Q: What does DFT-r2SCAN give for an isolated O solute atom in Ti₃GeN₂ (space group P6₃/mmc)?
A: The heat of solution of O on N's site is -3.86 eV, the heat of solution of O on N's site at saturation is 0.49 eV and the change of volume by one atom of O on N's site is 1.4 Å³.